First-principles data

Bi2AsTe (R-3m, #166) / DFT (PBEsol) / logarithmic mean energy of the phonons that couple, with spin-orbit coupling: 7.7 meV / London penetration depth without defects, with spin-orbit coupling: 43 nm / coherence length without defects, with spin-orbit coupling: 169 nm / spread of the superconducting gap over the Fermi surface, with spin-orbit coupling: 36 % / product of λ and the phonons' mean square energy, with spin-orbit coupling: 78 meV²